Simulation summary

[r2SCAN] brannerite-type magnesium metavanadate: heat of formation = -2.66 eV atom⁻¹; vs lab value: formation enthalpy -2202 kJ/mol (298 K)